HSE06 gives a defect pair of a Ga substitutional on Hf and a W substitutional on Hf in HfZrO₄ (Pc) (alloy with ordered site occupancies, energetically preferred defect structure taken separately for each charge) (remark: not checked against measurements) a relaxation volume of the defect with charge -1, electron chemical potential at the VBM of -3.2 Å3 and a charge-state -1 relaxation volume, Fermi level pinned to the conduction band edge of -4.9 Å3. r2SCAN+rVV10 gives the band of the up-and-down vibration of H bonded to three Rh (one mode per cell) at the reacting site before the step Et* + H* → C2H6 (earlier: C2H6 dissociates at a bond to H) on clean Rh(111) surface (in-plane cell area of 1.0 nm²) (remark: not checked against measurements) an absolute IR intensity A per cell (E-field perpendicular to the surface) of 0.0 km/mol. binary-encounter-Bethe (BEB) theory on Hartree-Fock orbitals with an ωB97M-V threshold predicts that gaseous [AlH3]2 (name: aluminium trihydride dimer) (remark: this method missed its lab check) has a peak electron-impact TICS of 8.44 Å². HSE06 + a hydrogenic model with r2SCAN's band mass gives Li on Sb's site in BiSbTe3 (P2/m) (an ordered alloy) (remark: an unsure finite-size correction; spin-orbit coupling matters here, and is left out; this method missed its lab check) an acceptor level (0/-1) above E_v of 0.00 eV, an acceptor level (0/-1) below E_c of 0.63 eV, a double acceptor level (-1/-2) above E_v of 0.00 eV and a double acceptor level (-1/-2) below E_c of 0.63 eV. binary-encounter-Bethe (BEB) theory on G0W0 levels//ωB97X-D3(BJ) gives gaseous MoCpMe2 (name: (cyclopentadienyl)dimethylmolybdenum) (remark: not checked against measurements; a ground state's spin is unsure) a Maxwellian-averaged ionization rate coefficient at an electron temperature of 2 eV of 1.5e-15 m³/s, a Maxwellian-averaged ionization rate coefficient at an electron temperature of 3 eV of 8.8e-15 m³/s, a Maxwellian-averaged ionization rate coefficient at an electron temperature of 5 eV of 4.6e-14 m³/s and a Maxwellian-averaged ionization rate coefficient at an electron temperature of 10 eV of 2e-13 m³/s. PBEsol on HSE06 geometries predicts that a vacancy on the O sublattice in ZrSiO₄ (I4₁/amd) (charge +1, spin 1/2, about Cs symmetry, nucleus: Zr with 7 O at 2.03 to 2.27 Å, 3.78 Å from the atom with the most spin) (remark: this charge is never the stable one; the isotropic part lacks core polarization) has an axial hyperfine parameter b of ⁹¹Zr (defined by A∥ = a + 2b) of -4.57 MHz. TASK on r2SCAN+rVV10 geometries predicts that a short-circuited SrRuO₃/PbTiO₃/SrRuO₃ (001) capacitor with a tetragonal P4mm film and RuO₂-terminated electrodes (17 cation layers, PbO-terminated, cubic perovskite SrRuO₃ electrodes clamped to the film's in-plane lattice, abrupt interfaces, single-domain state, Ca-terminated top interface (all outermost film cations replaced)) (remark: not checked against measurements; sensitive to spin; a band edge is near the Fermi level in r2SCAN+rVV10, so carriers may spill into the film) has an up-minus-down polarization difference in n-type SBH, averaged over both electrodes of -0.19 eV. PBEsol on HSE06 geometries predicts that Sc on Hf's site next to W on Hf's site in monoclinic HfO2 (P21/c) (charge 0, spin 1/2, about C1 symmetry, nucleus: Hf with 7 O at 2.04 to 2.23 Å, 3.42 Å from the atom with the most spin) has a N↑ − N↓ in the atom's Voronoi cell of 0.008 electrons. HSE06 predicts that an O vacancy near the interface of SiO2 on the polar faces of Al0.25Ga0.75N (2.6 Å into the amorphous SiO2 from interface 1, the metal face, (0001), of Al0.25Ga0.75N against SiO2, at a site bonded to 2 Si) (remark: one site in one model; a metastable level; this method missed its lab check) has a (+1/0) charge transition level above the a-SiO₂ VBM of 1.88 eV and an E_CBM(a-SiO₂) − ε(+1/0) of 5.59 eV. transition-state theory on RPBE with rev-vdW-DF2's prefactor predicts that one zinc atom adsorbed on the bare (001) face of β-phase Mo₂N (remark: the same calculation in r2SCAN+rVV10 missed its lab check on barriers) has a jump rate per path in the next-easiest direction after the easiest at 25 °C of 160000 s⁻¹, a jump rate per path in the next-easiest direction after the easiest at 100 °C of 6.8e+06 s⁻¹, a jump rate per path in the next-easiest direction after the easiest at 250 °C of 4.8e+08 s⁻¹ and a jump rate per path in the next-easiest direction after the easiest at 400 °C of 5.1e+09 s⁻¹. rev-vdW-DF2 predicts that the band of the skeletal bend at Mo bonded to three N and Si (mixed with the skeletal bend at C bonded to three C and N; the higher in wavenumber of 2 such; 2 modes per cell) at the reacting site after the step Si-H* + Mo(NtBu)2(NMe2)2 → Si-Mo(NtBu)2(NMe2)* + HNMe2 on hydrogen-terminated silicon (100)-(2×1) with one hydrogen atom at each end of every dimer (in-plane cell area of 1.2 nm²) (remark: not checked against measurements; the product may have lower forms) has an absolute IR intensity A per cell (E-field perpendicular to the surface) of 0.3 km/mol. rev-vdW-DF2//r2SCAN+rVV10 predicts that the reaction In* + DME(g) → In(DME)* (DME = 1,2-dimethoxyethane) at a top In atom (originally bonded to 6 F) on InF₃(011̄2) facet (surface area of 1.17 nm² per cell) (remark: not checked against measurements) has an energy change on ligand uptake of -1.08 eV. rev-vdW-DF2 gives the elementary step HCHO* → HCO* + H* on F-covered Mo(110) with 10.7 preadsorbed F atoms per nm² (in-plane cell area 1.12 nm²) (remark: not checked against measurements; the layer rearranges into a higher form than its reference, and a lower one may exist; the layer has a lower arrangement that the search missed) an energy of reaction with all species adsorbed separately of -0.48 eV. B2GP-PLYP-D3(BJ)//ωB97X-D3(BJ) predicts that the gas-phase dissociative ionization e⁻ + LaCl2(NMe2) → LaCl2 + NMe2⁺ (rearranged) + 2 e⁻ (remark: not checked against measurements) has a thermochemical reaction threshold ΔE(0 K) of 9.46 eV. PBEsol gives the band of the O-H stretch of hydrogen-bonded OH bonded to Si (the higher in wavenumber of 2 such; one mode per cell) at the reacting site after the step O-H* + RuCpEt(CO)2 → O-Ru(C5H5)(CO)2* + C2H6 on OH-terminated α-cristobalite SiO₂(101) with 4.9 single Si-OH groups per nm² (in-plane cell area of 1.6 nm²) (remark: not checked against measurements; the product may have lower forms) an absolute IR intensity A per cell (E-field perpendicular to the surface) of 4.3 km/mol. rev-vdW-DF2 predicts that the reaction (CH3)2NNH2* → N(CH3)2* + NH2* on Ru(0001) precovered with 1.3 hfac per nm² (1.59 nm² cell, hfac: hexafluoroacetylacetonate) (remark: this method missed its lab check on clean surfaces' barriers) has an activation barrier relative to the adsorbed reactant of 0.56 eV. DD-RSH-CAM predicts that interstitial Ti in Al₈SbAs₇ (F4̄3m) (ordered alloy) (remark: a lower state may be missing; this method missed its lab check on levels) has a zero-phonon line energy E_ZPL for capture of an electron by the defect with charge +2 of 1.00 eV, a Franck–Condon shift for electron capture at charge +2 of 0.14 eV, a mean phonon energy E_ph for capture of an electron by the +2 charge state of 41 meV, a lower limit on the Huang–Rhys factor for electron capture by a center of charge +2 of 3.4, a classical barrier for nonradiative electron capture in the +2 charge state of 1.37 eV and an emission maximum assuming radiative electron capture by a center of charge +2 of 0.87 eV. rev-vdW-DF2 gives fluorine interstitial in the subsurface region of Pt(111) (2 F adatoms per cell (4.2 nm⁻²), the most weakly bound one moved to its preferred subsurface site no deeper than 2.15 Å while the rest remain adsorbed) (remark: this method missed its lab check on pure metals; metastable, as a structure with a displaced host atom lies lower) an energy with respect to surface-adsorbed F of 2.65 eV. r2SCAN+rVV10 gives F/1H-MoS₂ (one F atom, pristine free-standing monolayer) (remark: r2SCAN+rVV10 missed the one such barrier measured; bonds of the sheet break open; the atom probably desorbs more easily than it passes) an energy barrier for passing through the sheet from the landing site of 3.13 eV. r2SCAN on r2SCAN+rVV10 geometries predicts that an isolated slab of 8 cation layers cleaved from bulk Fm-3m fluorite CeO₂ parallel to (110) (replacement of 3 O by 2 N at an areal density of 1 per 42 Å² on each face) (remark: not checked against measurements) has a surface energy σ (mean of both faces, relative to the crystal and free NH3 and H2O at 0 K) of 3.25 J m-2, an energy relative to the bulk cubic (fluorite, Fm-3m) phase and free NH3 and H2O at 0 K of 1054.6 meV per cation, a reaction energy per 3 O replaced by 2 N in the bare film, consuming NH₃ and releasing H₂O (negative if favorable) of 5.273 eV and an absolute electrostatic potential energy difference between the vacuum regions on either side of the slab of 0.00 eV. r2SCAN predicts that an extra Mo atom in amorphous MgSiO3 (charge +1, mean over cells) (remark: not checked against measurements; a learned potential made the glass; an electronic state is unsure) has an overall barrier to travel 10 Å from the most stable position of 2.84 eV. detailed balance with unit sticking on rev-vdW-DF2 gives CH₂CCH₂/HfN(100) with mixed Hf/N termination (remark: this method missed its lab check on binding energies) a log10(k_des/s⁻¹) at 200 °C of -3.5, a log10(k_des/s⁻¹) at 300 °C of 0.1 and a log10(k_des/s⁻¹) at 400 °C of 2.6. r2SCAN+rVV10//rev-vdW-DF2 gives CCCHCHO(a) → CCCHCO(a) + H(a) on the Ir(100) facet (remark: the same calculation in rev-vdW-DF2 missed its lab check) an activation barrier relative to the adsorbed reactant of 0.64 eV. DD-PBE0 on r2SCAN+rVV10 geometries gives an anatase TiO₂/GeO₂ (001) superlattice (periodic 5/1 stack of cation planes, vanishing stress tensor, sp. gr. I4̄m2) (remark: not checked against measurements) a calculated bandgap energy of 3.46 eV.